First-principles data

formula & space group & case & theory & remark & result \\
\hline
α-Al2O3 & R-3c & As on O's site, net spin 0 μB at charge +1 and 1 μB at charge 0 & HISS & a lower electronic state was found; one vibration describes it poorly; such barriers missed their lab check, and real ones can be far lower & electron capture barrier E$_{b}$ (classical, CCD, initial charge state q = +1) 0.98 eV; ΔE$_{b}$ for e⁻ capture (Marcus), initial charge state +1 0.80 eV \\
4H-SiC & - & chlorine dopant on a carbon site paired with a vanadium dopant on a silicon site, on the quasi-cubic site of C and the quasi-cubic site of Si, net spin 2 μB at charge +2 and 3 μB at charge +1 & HISS & the spin is unsure; from an extrapolated curve; such barriers missed their lab check, and real ones can be far lower & classical activation energy for hole capture at charge +1, from the CC diagram 1.66 eV \\
monoclinic HfO$_{2}$ & - & silicon–silicon defect pair (Si$_{Hf}$–Si$_{Hf}$), M$_{tot}$ = 0 μ_B at q = 0, M$_{tot}$ = 1 μ_B at q = -1 & HSE06 hybrid DFT & one charge is never the lowest (negative U); one vibration describes it poorly; from an extrapolated curve; such barriers missed their lab check, and real ones can be far lower & electron capture barrier E$_{b}$ (classical, CCD, initial charge state q = 0) 0.53 eV; ΔE$_{b}$ for e⁻ capture (Marcus), initial charge state 0 0.28 eV \\
β-Ga$_{2}$O$_{3}$ & - & hydrogen–oxygen defect pair (H$_{i}$–O$_{i}$), net magnetization 1 μB (q = 0), 0 μB (q = -1), metastable geometry for q = 0 & DD-r2SCAN & one charge is never the lowest (negative U); the carrier changes its orbital on the way; the host also self-traps holes; from an extrapolated curve; such barriers missed their lab check, and real ones can be far lower & classical activation energy for hole capture at charge -1, from the CC diagram 0.13 eV \\
monoclinic ZrO2 & P21/c & interstitial N, net spin 1 μB at charge 0 and 0 μB at charge -1, in a metastable form at charge 0 & DD-r2SCAN & one charge is never the lowest (negative U); the host also self-traps holes; from an extrapolated curve; such barriers missed their lab check, and real ones can be far lower & classical activation energy for hole capture at charge -1, from the CC diagram 0.43 eV \\
ordered Hf$_{0.5}$Zr$_{0.5}$O$_{2}$ & Pc, no. 7 & carbon dopant on an oxygen site, 2Hf+2Zr-coordinated O site (mean 2.19 Å), net spin polarization 1 μB in the +5 charge state and 0 μB in the +4 charge state & HSE06 hybrid DFT & it has rearranged away from the named sites; one charge is never the lowest (negative U); an unsure charge correction; a lower structure may be missing; the host also self-traps holes; such barriers missed their lab check, and real ones can be far lower & classical activation energy for hole capture at charge +4, from the CC diagram 0.01 eV; hole capture barrier from Marcus theory (initial charge state +4) 0.01 eV \\
rutile (TiO$_{2}$) & - & mercury dopant on a titanium site, M$_{tot}$ = 0 μ_B at q = +2, M$_{tot}$ = 1 μ_B at q = +1 & DD-r2SCAN & one charge is never the lowest (negative U); depends on the cell's size; the host also self-traps holes; from an extrapolated curve; such barriers missed their lab check, and real ones can be far lower & classical activation energy for hole capture at charge +1, from the CC diagram 0.00 eV \\
2H-AlN & - & arsenic dopant on a nitrogen site, M$_{tot}$ = 2 μ_B at q = +2, M$_{tot}$ = 1 μ_B at q = +1 & DD-r2SCAN & the spin is unsure; from an extrapolated curve; such barriers missed their lab check, and real ones can be far lower & classical activation energy for hole capture at charge +1, from the CC diagram 0.05 eV \\
diamond cubic Si & Fd$\bar{3}$m, no. 227 & bismuth–nickel defect pair (Bi$_{Si}$–Ni$_{i}$), M$_{tot}$ = 0 μ_B at q = +1, M$_{tot}$ = 1 μ_B at q = 0 & r2SCAN meta-GGA & the pair isn't bound at some charges; depends on the cell's size; such barriers missed their lab check, and real ones can be far lower & electron capture barrier E$_{b}$ (classical, CCD, initial charge state q = +1) 0.12 eV; ΔE$_{b}$ for e⁻ capture (Marcus), initial charge state +1 0.06 eV \\